Crystal & System & Method & Remark & Adsorption energy (negative values indicate binding) [eV] & Adsorption energy penalty vs. the clean surface (positive = weaker binding) [eV] \\
\hline
Cl(ads) on NbSi$_2$(10$\bar{1}$2) (Si termination, N precoverage 3.9 nm⁻²) & 1.53 nm² of surface per periodic cell & RPBE//rev-vdW-DF2 & the same calculation in rev-vdW-DF2 missed its lab check on clean surfaces; the surface itself rearranges; the layer rearranges into a lower form than its reference; the search may have missed a lower arrangement of the layer & -3.26 & -0.03 \\